| Crystal | Space group | Case | Functional | Result |
|---|---|---|---|---|
| CoRh₄ | I4/m | - | SevenNet-0 (machine-learned potential) | lowest optical phonon frequency at Γ (imaginary shown as negative) 123.7 cm^-1 |
| VCu₈ | I4/mmm | - | PET-OMat-S (machine-learned potential) | lowest optical phonon frequency at Γ (imaginary shown as negative) 134.4 cm^-1 |
| C₂H₅F₆N₂Bi | P2₁/c | - | r2SCAN+D4 | lowest optical phonon frequency at Γ (imaginary shown as negative) 29.16 cm^-1; ε∞ (isotropic average) 2.288; static refractive index n(0) averaged over directions 1.513 |
| NbCo₂Si | Fm3̄m | - | MACE-MPA-0 (machine-learned potential) | lowest optical phonon frequency at Γ (imaginary shown as negative) 105.7 cm^-1 |
| Pd₇Ge | Fm3̄m | - | GFN1-xTB (tight binding) | lowest optical phonon frequency at Γ (imaginary shown as negative) 32.71 cm^-1 |
| Zr₃Bi₂Sb | Cmcm | - | MACE-MPA-0 (machine-learned potential) | lowest optical phonon frequency at Γ (imaginary shown as negative) 36.84 cm^-1 |
| VCr5 | Cmmm | - | PET-OMat-S (machine-learned potential) | lowest optical phonon frequency at Γ (imaginary shown as negative) 181.4 cm^-1 |
| Cu₅Ir | Cmmm | - | PET-OMat-S (machine-learned potential) | lowest optical phonon frequency at Γ (imaginary shown as negative) 123.8 cm^-1 |
| MgTi3C | Pm-3m | - | DFT-PBEsol | lowest optical phonon frequency at Γ (imaginary shown as negative) 216.2 cm^-1; optical reflectivity at a wavelength of 589 nm 51.21 %; refractive index n (λ = 589 nm) 2.759; extinction coefficient k at 589 nm 2.914; refractive index n (λ = 193 nm) 1.517; extinction coefficient k at 193 nm 2.258 |
| Pt₇AuSn | Imm2 | - | MACE-MPA-0 (machine-learned potential) | lowest optical phonon frequency at Γ (imaginary shown as negative) 63.03 cm^-1 |
| HfO₂ | Fm3̄m | fixed AmO₂ cell | DFT-r2SCAN | lowest optical phonon frequency at Γ (imaginary shown as negative) -128.0 cm^-1 |
| Pd₆AuCu | P4/mmm | - | EAM (force field) | lowest optical phonon frequency at Γ (imaginary shown as negative) 85.86 cm^-1 |
| C₁₀H₄Br₂N₄S₄ | P2₁/c | at p = 2 GPa | rVV10 | lowest optical phonon frequency at Γ (imaginary shown as negative) 37.20 cm^-1 |
| HgBeS₂ | R3m | - | DFT-PBEsol | lowest optical phonon frequency at Γ (imaginary shown as negative) 57.00 cm^-1 |
| ZnY2Cu2 | P4/mbm | - | DFT-PBEsol | lowest optical phonon frequency at Γ (imaginary shown as negative) 48.06 cm^-1 |
| Cu₂HfP₂ | P3̄m1 | ε_biax = -1.5% in the (0001) plane, all other strains zero | DFT-PBEsol | lowest optical phonon frequency at Γ (imaginary shown as negative) 123.9 cm^-1 |
| MgIn₂ | I4/mmm | - | DFT-r2SCAN | lowest optical phonon frequency at Γ (imaginary shown as negative) 47.78 cm^-1 |
| Zr₄Ni₅Au₃Sn₄ | P4̄3m | - | DFT-PBEsol | lowest optical phonon frequency at Γ (imaginary shown as negative) -54.41 cm^-1 |
| Y₃AlO₆ | R3 | at p = 12 GPa | DFT-PBEsol | lowest optical phonon frequency at Γ (imaginary shown as negative) 161.3 cm^-1; ε∞ (isotropic average) 4.297; static refractive index n(0) averaged over directions 2.073; optical anisotropy Δn (ne − no) -0.072 |
| Hf₂MoGe₂ | P4/mbm | - | DFT-PBEsol | lowest optical phonon frequency at Γ (imaginary shown as negative) 54.93 cm^-1 |
| C₇H₉N | C2/c | at p = 6 GPa | PET-MAD-S 1.6+D3(BJ) (machine-learned potential) | lowest optical phonon frequency at Γ (imaginary shown as negative) 53.86 cm^-1 |
| MnW₃Co₈ | P4̄m2 | - | SevenNet-l3i5 (machine-learned potential) | lowest optical phonon frequency at Γ (imaginary shown as negative) -69.86 cm^-1 |
| TiWS₃Se | R3m | - | rVV10 | lowest optical phonon frequency at Γ (imaginary shown as negative) 27.36 cm^-1 |
| Pb₅Se₄Te | P6̄m2 | - | GFN1-xTB (tight binding) | lowest optical phonon frequency at Γ (imaginary shown as negative) -38.59 cm^-1 |